Q: What does r2SCAN+rVV10 give for a Cl atom (bonded to Ga, and to Al of the surface; one of 3 alike) of intact adsorbed GaCl3 on bare α-Al2O3(0001) (coverage 0.73 per nm²)?
A: The bond length Cl-Ga is 2.39 Å, the bond length Cl-Al (to the surface) is 2.27 Å and the height above the adsorbate-free surface's top heavy atom is 2.5 Å.